First-principles data

| formula | space group | case | method | remark | result |
|---|---|---|---|---|---|
| diamond cubic Si | Fd-3m | Au on Si's site next to interstitial C, charge -2, spin 1/2, about Cs symmetry, nucleus: Au with 5 Si at 2.42 to 2.52 Å, part of the defect, 3.48 Å from the atom with the most spin | HSE06 | transition-metal guests' couplings missed their lab check | principal ¹⁹⁷Au hyperfine value (smallest in size) -1.70 MHz; principal ¹⁹⁷Au hyperfine value (middle in size) -3.31 MHz; principal ¹⁹⁷Au hyperfine value (largest in size) -4.76 MHz; core-polarization part of the isotropic ¹⁹⁷Au hyperfine coupling -0.74 MHz |
| gas-phase ion-pair formation e⁻ + GeMeI2 → GeI2⁻ + CH3⁺ + e⁻ | - | - | r²SCAN-D4//ωB97X-D3(BJ) | not checked against measurements | thermochemical threshold energy at 0 K 9.59 eV |
| RuCp2 adsorbed on fluorinated bixbyite Y2O3(111), with 3.1 bridging F per nm² | - | intact molecule, surface coverage 0.52 nm^-2 | r²SCAN+rVV10 | - | net Bader charge on the adsorbate 0.02 e; vacuum level shift on adsorption -0.42 eV |
| gas-phase dissociative electron attachment e⁻ + 1,3,5-C6H3F3 → C6H3F2 (SMILES Fc1c[c]cc(F)c1) + F⁻ | - | parent molecule: 1,3,5-trifluorobenzene | r²SCAN-D4//ωB97X-D3(BJ) | not checked against measurements | thermochemical threshold energy at 0 K 1.99 eV |